β-Ga2O3 (C2/m), Sb on Ga's site, charge +1, spin 1/2, on the Ga site with 6 O at a mean 2.00 Å, about Cs symmetry, nucleus: Ga with 4 O at 1.82 to 1.85 Å, 3.42 Å from the atom with the most spin, mean of 2 alike | PBEsol on HSE06 geometries (remark: this charge is never the stable one) | ⁶⁹Ga quadrupolar coupling constant CQ -23.9 MHz | N↑ − N↓ in the atom's Voronoi cell 0.009 electrons
wurtzite GaN, substitutional beryllium impurity at the gallium site paired with fluorine at an interstitial site, charge -1, spin 1/2, about Cs symmetry, nucleus: Ga with 4 N at 1.96 to 1.97 Å, 2.46 Å from the atom with the most spin | DD-PBE0 on HSE06 geometries | ⁶⁹Ga quadrupolar coupling constant CQ 5.40 MHz | N↑ − N↓ in the atom's Voronoi cell 0.004 electrons
HfZrO4 (Pc), Ga on Hf's site next to a vacancy of O, polar orthorhombic phase, Hf and Zr in alternate (001) planes, charge -2, spin 1/2, on the O site with 2 Hf and 1 Zr at a mean 2.11 Å, about C1 symmetry, nucleus: Ga with 2 O at 1.97 to 2.04 Å, part of the defect, 3.05 Å from the atom with the most spin | r2SCAN on HSE06 geometries | ⁶⁹Ga quadrupolar coupling constant CQ -37.9 MHz | N↑ − N↓ in the atom's Voronoi cell 0.236 electrons
wurtzite AlN, substitutional gallium impurity at the aluminum site paired with a substitutional germanium impurity at the aluminum site, charge 0, spin 1/2, about Cs symmetry, nucleus: Ga with 4 N at 1.93 to 1.98 Å, part of the defect, 3.21 Å from the atom with the most spin | r2SCAN on HSE06 geometries (remark: this charge is never the stable one) | ⁶⁹Ga quadrupolar coupling constant CQ 9.90 MHz | N↑ − N↓ in the atom's Voronoi cell 0.001 electrons
alpha-Al2O3 (R-3c), Ga on Al's site next to La on Al's site, charge -1, spin 1/2, about C1 symmetry, nucleus: Ga with 5 O at 1.98 to 2.26 Å, part of the defect and with the most spin | HSE06 (remark: this charge is never the stable one) | ⁶⁹Ga quadrupolar coupling constant CQ -18.0 MHz | η 0.61 | N↑ − N↓ in the atom's Voronoi cell 0.449 electrons | integrated s spin density inside the atomic PAW sphere 0.407 electrons | p-projected spin magnetization within the atom's PAW sphere 0.020 electrons | d-projected spin magnetization within the atom's PAW sphere 0.001 electrons
InGaZnO4 (P2/m), Hf on In's site next to Zn on Ga's site, Ga and Zn ordered in rows, charge +1, spin 1/2, on the In site with 6 O at a mean 2.19 Å, about Cs symmetry, nucleus: Ga with 5 O at 1.88 to 1.99 Å, 1.94 Å from the atom with the most spin | DD-PBE0 on HSE06 geometries | ⁶⁹Ga quadrupolar coupling constant CQ 24.2 MHz | N↑ − N↓ in the atom's Voronoi cell -0.010 electrons